DFT results

| compound | space group | system | method | remark | result |
|---|---|---|---|---|---|
| Ba-Sr-Al-Sn compound Ba2Sr3Al5Sn | P-6m2 | substitutional gallium impurity at the aluminum site (3-fold site), substitution level 1/20 | r2SCAN meta-GGA | - | lattice constant a 5.916 Å; cell parameter along the c axis 10.94 Å; average of the 3 shortest interatomic distances from the doping site 2.672 Å; per-atom volume change ΔV/V_0 -0.373 % |
| InGa2As3 | C2221 | - | HSE06 hybrid DFT | - | E_form -0.42 eV/atom |
| rhodium tantalum oxide RhTaO4 | P2/c | (001) surface plane, 5.1 Å thin film | r2SCAN+rVV10 | - | surface energy γ 1.90 J m-2 |
| In4AsSb3 | Pm | neutral As vacancy, 32-atom cell, from the pure elements | r2SCAN meta-GGA | - | ΔE_f 2.71 eV |
| cesium aluminum telluride CsAlTe2 | I4/mcm | (100) surface plane, 9.0 Å thin film | LAK | doubtful: it includes the strain energy of another functional's geometry | surface energy γ 0.22 J m-2 |
| Cs4TeHI | I4mm | (100) surface, 5.6 Å film | WC | - | VBM depth below vacuum 2.42 eV |
| Al4PtNiCo4Ir2Ti4 | I-42m | - | DFT (PBEsol) | doubtful: the average over energy may be far from the value at the Fermi level itself, and can even change the other way | N(E) within ~0.4 eV of E_F 0.649 states/eV per atom |
| YVO4 (yttrium orthovanadate) | I41/amd | substitutional lead impurity at the vanadium site, substitution level 1/6 | HSE06 hybrid DFT | - | calculated HOMO-LUMO gap 0.000 eV |
| Ti2CoZn | P4/mmm | (110) surface, 10.6 Å film | SOGGA | - | N(E) within ~0.2 eV of E_F 0.986 states/eV per atom; near-E_F spin polarization 23.20 %; highest spin moment of any atom 0.923 μ_B |
| LuGe2TaO8 | I-4 | - | HSE06 hybrid DFT | - | calculated largest gap near E_F 5.177 eV; calculated HOMO-LUMO gap 5.177 eV |
| In4PAsSb2 | Amm2 | - | HSE06 hybrid DFT | doubtful: the gap is so narrow that the bands may be inverted | m_e* 0.02 m_0 |
| (101) AlBaGeF surface | P4/nmm | 11.6 Å thin film | r2SCAN meta-GGA | - | VBM depth below vacuum 2.11 eV |
| Co-Ni-Ag-Cu compound Co6NiAgCu4 | Cm | - | EAM (force field) | - | bulk elastic modulus 131 GPa |
| barium lanthanum aluminum sulfide BaLaAlS4 | P21/m | substitutional gadolinium impurity at the lanthanum site, substitution level 1/4 | PBEsol+SOC | - | total spin magnetic moment of the cell 6.954 μ_B; highest spin moment of any atom 6.734 μ_B; maximum magnitude of the site-projected orbital moment 0.038 μ_B |
| Mo2Ti2Se7Te | Pm | - | rev-vdW-DF2 | - | N(E) within ~0.4 eV of E_F 0.613 states/eV per atom |
| CsCl-type cobalt aluminide | - | - | DFT-LDA | - | N(E) within ~0.4 eV of E_F 0.486 states/eV per atom |
| francium silver copper telluride FrAg2CuTe2 | C2/m | - | DFT (PBEsol) | - | directionally averaged hole effective mass (harmonic mean) 0.467 m_0 |
| strontium silver telluride SrAg2Te2 | I4/mmm | (100) surface plane, 8.4 Å thin film | DFT (PBEsol) | - | electron affinity (EA) 3.57 eV |
| Sc-Pt-Au compound Sc5PtAu4 | P4/mmm | (110) surface plane, 4.7 Å thin film | r2SCAN meta-GGA | - | mean NN distance 2.721 Å; slab thickness between the outermost nuclei 2.456 Å; smallest interatomic separation 2.631 Å |
| La8As5S3 | R-3m | neutral vacant arsenic site (site 2 of 3), 32 atoms/cell | r2SCAN meta-GGA | - | N(E) within ~0.4 eV of E_F 0.440 states/eV per atom |
| barium lanthanum aluminum germanide BaLaAl2Ge2 | P-3m1 | - | PET-OMAD-S (machine-learned potential) | - | wavenumber of the lowest-lying optical phonon at the Brillouin zone centre (negative if imaginary) 76.26 1/cm |
| A15 V3Ir | Pm-3n | Li substituting for Ir, 1 in 8 | DFT (PBEsol) | - | energy of substitution 3.78 eV |
| potassium lithium gallium arsenide K2LiGaAs2 | Cmce | - | DFT-LDA | doubtful: it includes the strain energy of another functional's geometry | E_form -0.68 eV/atom |
| MoW3S6Se2 | P-6m2 | neutral interstitial sulfur, 36-atom supercell, referenced to the pure elements | r2SCAN+rVV10 | - | ΔE_f 1.21 eV |